triclinic BaBO3 in P1
functional: r2SCAN
electron effective mass: 0.87 m_e

monoclinic Na2LiN9 in C2/m
functional: r2SCAN
volume per atom: 12.9 Å^3/atom

Sr2FeO2F2 in I4/mmm
functional: HSE06
elastic stiffness constant C44: 37.45 GPa
maximum spin magnetic moment on a single atom: 3.570 μB
isotropic Poisson ratio (VRH): 0.282
longitudinal acoustic velocity (polycrystalline average): 5.787 km/s
transverse acoustic velocity v_T in polycrystalline form: 3.190 km/s
Debye temperature derived from elastic moduli: 430.1 K

NaKTa2S4 in P-3m1
functional: r2SCAN
calculated lowest direct bandgap: 1.586 eV